DFT results

Crystal	Case	Method	Remark	Mean length of the stretching bonds [Å]
amorphous SiO2 surface with 4.1 OH groups per nm²	band of the Si-O stretch of O bonded to Ru and Si (mixed with the Si-O stretch of OH bonded to Si; one mode per cell) at the reacting site before the step O-H* + O-Ru(EtCp)* → (O)2Ru* + EtCpH (earlier: Ru(EtCp)(dmpd) binds at O-H and loses dmpd as Hdmpd; dmpd = 2,4-dimethylpentadienyl), cell area 1.5 nm²	rev-vdW-DF2	one small patch, and a learned potential made the glass	1.602